Calculated properties

PBEsol gives the (010) facet of Pb₃Zn₂S₅ (C2/m) (film 8.2 angstroms in thickness) an EA of 3.63 eV. MGGAC predicts that a 2D slab of SrGe₂As₂ (R3̄m) (N = 3 layers) has an EA of 3.82 eV. r2SCAN+rVV10 predicts that the (100) facet of orthorhombic antiperovskite Ba₃GeO (film 7.5 angstroms in thickness) has an EA of 1.70 eV. r2SCAN+D4 predicts that the (001) facet of Rb₂K₂OBr₂ (I4/mmm) (film 8.6 angstroms in thickness) has an EA of 0.84 eV. PBEsol+D3(BJ) gives a 2D slab of AsO₂ (Pnma) (N = 2 layers) an EA of 5.08 eV. HSE06 gives the (001) facet of InCrO₃ (Pnma) (film 10.3 angstroms in thickness) (remark: not the ground state) an EA of 3.84 eV. LDA predicts that the (100) surface of YAgSe2 (P-421m) (16.6 Å film) has an EA of 4.87 eV. vdW-DF3-opt1 predicts that a 2D slab of NbTeI₃ (P2/c) (thickness 1 layer) has an EA of 4.71 eV. PBEsol gives the (112̄0) facet of Cd₄ZnSTe₄ (R3m) (film 8.9 angstroms in thickness) an EA of 3.93 eV. HSE06 gives the (001) facet of Sc₃AlN₄ (Pmmn) (film 12.3 angstroms in thickness) an EA of 2.16 eV. r2SCAN+rVV10 predicts that a 2D slab of HgBr₂ (P3̄m1) (N = 2 layers) has an EA of 5.01 eV. MS-PBEl gives the (112̄0) facet of Rb₃OI (P6₃/mmc) (film 15.4 angstroms in thickness) an EA of 0.85 eV. PBEsol predicts that the (001) facet of Rb₂Te₅ (C2/m) (film 5.1 angstroms in thickness) has an EA of 2.41 eV. PBEsol gives the (100) facet of K₂NaI₃ (Immm) (film 7.2 angstroms in thickness) an EA of 2.10 eV. HSE06+D3 gives a 2D slab of TeSe₂ (C2/m) (N = 4 layers) an EA of 3.90 eV. vdW-DF-cx gives the (001) facet of LuNbO₄ (C2/m) (film 6.7 angstroms in thickness) an EA of 3.32 eV. vdW-DF2 gives a 2D slab of InGaSe₂ (Pmm2) (N = 2 layers) an EA of 5.48 eV. HISS gives the (112̄0) facet of Sr₂CN₂F₂ (P3̄m1) (film 4.0 angstroms in thickness) an EA of 1.12 eV. r2SCAN+rVV10 gives the (110) facet of MgZrN₂ (I4₁/amd) (film 4.7 angstroms in thickness) an EA of 3.38 eV. LDA predicts that the (010) facet of Rh2O3(II)-type In₂O₃ (film 5.5 angstroms in thickness) has an EA of 6.05 eV. In the lab, In2O3 (Ia-3) shows an electron affinity of 4.5 eV. SCAN+rVV10 gives the (112̄0) facet of Na₂Li₂SrP₂ (R3̄m) (film 8.8 angstroms in thickness) an EA of 2.40 eV. r2SCAN+rVV10 gives the (110) facet of Pb₄SSe₂Te (P4/mmm) (film 9.2 angstroms in thickness) an EA of 3.69 eV. HSE06 gives the (110) facet of Sr₃Pd₂As₃ (Cmcm) (film 8.1 angstroms in thickness) an EA of 3.20 eV. r2SCAN predicts that the (100) facet of TlNi₃O₆ (C2/m) (film 9.4 angstroms in thickness) has an EA of 6.24 eV. r2SCAN+rVV10 predicts that the (010) surface of Co2P2O7 (P21/c) (4.8 Å film) (remark: not the ground state) has an EA of 4.94 eV. PBEsol predicts that the (100) facet of orthorhombic BeSiN₂ (film 12.4 angstroms in thickness) has an EA of 3.43 eV. mBEEF gives the (112̄0) facet of MgPb₂Sn₂S₅ (R3m) (film 8.0 angstroms in thickness) an EA of 3.13 eV. r2SCAN+D3(BJ) predicts that a 2D slab of ZrSe₂Cl₂ (C2/m) (thickness 1 layer) has an EA of 4.35 eV. optB88-vdW gives the (001) surface of BaAg2HfSe4 (I222) (12.7 Å film) an EA of 3.92 eV. PBEsol gives the (100) facet of Zr₂N₂O (I4/mmm) (film 10.0 angstroms in thickness) an EA of 2.72 eV. HISS+SOC predicts that an I substitutional on Cl in a sheet of SbSeCl (1 out of 12) (remark: doubtful) has an EA of 4.46 eV. PBEsol predicts that the (101) facet of RbSrCl₂Br (P4/mbm) (film 7.0 angstroms in thickness) (remark: doubtful: the cells may differ in a second way, such as a distortion that only some of them made, so their differences needn't come from the stated change) has an EA of 1.63 eV.